First-principles data

We ran ωB97X-D3(BJ) on the transition state for gas-phase ligand exchange between TiBr₄ and Ga(CH₃)₃ to give Ti(CH₃)Br₃ and Ga(CH₃)₂Br (singlet channel, step 2 out of 2) and found that its d(Ti–Br) for the bond broken by the reaction is 2.73 Å, its Ti-Br MBO (bond broken on reaction) is 0.49, its d(Ga–C) for the bond broken by the reaction is 2.65 Å, its Ga-C MBO (bond broken on reaction) is 0.14, its Ti–C separation for the bond created by the reaction is 2.11 Å and its Mayer bond order for the titanium–carbon bond established in the course of the reaction is 1.06.
We ran ωB97X-D3(BJ) on the transition state for gas-phase ligand exchange between TiBr₄ and In(CH₃)₃ to give Ti(CH₃)Br₃ and In(CH₃)₂Br (on the singlet potential energy surface) and found that its bond-breaking Ti···Br distance is 2.37 Å, its Mayer bond order for the Ti-Br bond being cleaved is 1.03, its bond-breaking In···C distance is 2.19 Å, its Mayer bond order for the In-C bond being cleaved is 0.89, its r_Ti–C (forming bond) is 3.02 Å and its Mayer bond index for the forming Ti-C bond is 0.16.